First-principles data

When tetragonal GaPSe4 (P-42c, No. 112) is calculated with r2SCAN+rVV10, the energy of formation is -0.33 eV/atom.
We ran DFT-r2SCAN on tetragonal lanthanum platinum tin germanide La2Pt3SnGe4 (P-4m2, No. 115) and found that its energy of formation is -0.88 eV/atom.
We ran r2SCAN+U on tetragonal strontium iron ruthenium oxide Sr3FeRuO7 (I4mm, No. 107) and found that its energy of formation is -2.40 eV/atom.
When SrMgAg4Zn2 (R-3m) is calculated with DFT-r2SCAN, the energy of formation is -0.12 eV/atom.
When monoclinic C13H13NO4 (C2, No. 5) is calculated with r2SCAN+rVV10, the energy of formation is -0.18 eV/atom.
We ran r2SCAN+U+rVV10 on tetragonal cesium cobalt oxide Cs4CoO4 (I-42m, No. 121) and found that its energy of formation is -1.31 eV/atom.
When tetragonal ordered NiRhAs0.5P0.5 (P4mm, No. 99) is calculated with DFT-r2SCAN, the energy of formation is -0.56 eV/atom.
We ran DFT-r2SCAN on monoclinic Sc2RuGeSi (C2/m, No. 12) and found that its energy of formation is -0.94 eV/atom.
When As (yellow) is measured, the formation enthalpy is 14.6 kJ/mol (relative to grey arsenic). We ran r2SCAN+rVV10 on trigonal As (P-3m1, No. 164) and found that its energy of formation is 0.01 eV/atom.
We ran DFT-r2SCAN on tetragonal scandium chromium cobalt boride Sc2CrCo5B2 (P4/mbm, No. 127) and found that its energy of formation is -0.33 eV/atom.
We ran DFT-r2SCAN on orthorhombic intermetallic YRhBi (Pnma, No. 62) and found that its energy of formation is -0.81 eV/atom.
We ran DFT-r2SCAN on hexagonal intermetallic Sc2Fe3Cu (P6_3/mmc, No. 194) and found that its energy of formation is -0.12 eV/atom.
We ran r2SCAN+rVV10 on monoclinic cesium magnesium sulfide Cs2Mg2S3 (C2/m, No. 12) and found that its energy of formation is -1.58 eV/atom.
When tetragonal intermetallic Ti4VNi3 (P4/mmm, No. 123) is calculated with DFT-r2SCAN, the energy of formation is -0.26 eV/atom.
We ran r2SCAN+U on orthorhombic lithium nickel chloride Li5NiCl8 (Cmmm, No. 65) and found that its energy of formation is -1.65 eV/atom.
When tetragonal C20H20CuF6N4P (I-4, No. 82) is calculated with r2SCAN+rVV10, the energy of formation is -0.42 eV/atom.
We ran r2SCAN+rVV10 on monoclinic K2SnI2Br2 (C2/m, No. 12) and found that its energy of formation is -1.31 eV/atom.
When La2AgZn2 (C2/m) is calculated with DFT-r2SCAN, the energy of formation is -0.32 eV/atom.
When triclinic holmium gold oxide Ho3AuO6 (P-1, No. 2) is calculated with DFT-r2SCAN, the energy of formation is -3.06 eV/atom.
When hexagonal indium tantalum selenide InTaSe2 (P-6m2, No. 187) is calculated with DFT-r2SCAN, the energy of formation is -0.71 eV/atom.
When C11H15LaO10 (P-1) is calculated with r2SCAN+rVV10, the energy of formation is -0.87 eV/atom.
When Ta2Fe5AlB2 (P4/mbm) is calculated with DFT-r2SCAN, the energy of formation is -0.30 eV/atom.
We ran DFT-r2SCAN on V3W3B8 (Pmm2) and found that its energy of formation is -0.62 eV/atom.
We ran DFT-r2SCAN on orthorhombic intermetallic V3Rh2Ir (Ima2, No. 46) and found that its energy of formation is -0.48 eV/atom.